When orthorhombic Zn4PS2Br (space group Pmn21) is calculated with HSE06, the bandgap calculated with spin–orbit coupling (SOC) is 2.74 eV and the decomposition energy (negative if stable) is 16 meV per atom. We ran r²SCANh on triclinic Ti15Sn4OsO40 (space group P-1) and found that its bandgap calculated with spin–orbit coupling (SOC) is 1.38 eV, its mass density is 5.24 g cm⁻³ and its decomposition energy (negative if stable) is 33 meV per atom. We ran r²SCANh on NaSr23MnW7N32 (space group Cm) and found that its bandgap calculated with spin–orbit coupling (SOC) is 2.02 eV, its mass density is 5.26 g cm⁻³ and its decomposition energy (negative if stable) is 75 meV per atom. When monoclinic Cs5YBi4Te10 (space group C2/m) is calculated with HSE06, the bandgap calculated with spin–orbit coupling (SOC) is 1.08 eV. When orthorhombic NaBiCd4O4(BO3)2 (space group Pnma) is calculated with HSE06, the bandgap calculated with spin–orbit coupling (SOC) is 2.14 eV. When trigonal GeSi11C12 (space group P31m) is calculated with HSE06+D3, the bandgap calculated with spin–orbit coupling (SOC) is 3.13 eV, the mass density is 3.57 g cm⁻³ and the decomposition energy (negative if stable) is 32 meV per atom. We ran HSE06 on monoclinic NaLiBa3Ca5B6N12 (space group Cm) and found that its bandgap calculated with spin–orbit coupling (SOC) is 3.44 eV. When LiGa2SbSe2 (space group P63mc) (temperature: 300, carriers: electrons, doping: 19) is calculated with r²SCAN's bands with HSE06's correction to the gap (with spin-orbit coupling), the bandgap calculated with spin–orbit coupling (SOC) is 1.84 eV. When monoclinic Tl10Sr12O17 (space group C2/m) is calculated with HSE06, the bandgap calculated with spin–orbit coupling (SOC) is 2.74 eV and the decomposition energy (negative if stable) is 16 meV per atom.